Compound, Symmetry, Case, Functional, VBM depth below vacuum [eV], observed
tetragonal strontium dioxide, "I4/mmm, #139", "(001) facet, top layer O, then Sr, from the bulk band edges", DFT-HSE06, 5.89, -
Cu2V2O7, P-1, "(001) surface, ending in Cu over O, from the bulk band edges", DFT-r2SCAN, 6.81, -
chernovite-(Y) (yttrium orthoarsenate), -, "(110) facet, top layer 2 O, then YAs, from the bulk band edges", DFT-r2SCAN, 8.37, -
SnO2, Pbcn, "(110) surface, ending in O over Sn, O and O, from the bulk band edges", DFT-r2SCAN, 7.81, SnO2 (P42/mnm): ionisation energy = 8.6 eV